First-principles data

Task: estimate the revM11 result for S1 Se2 Zn3 in #156.
Answer: calculated band gap 7.07 eV

Task: estimate the hybrid DFT (HSE06) result for B1 Li1 in #194 (at the lattice parameters of IrB).
Answer: calculated band gap 0.00 eV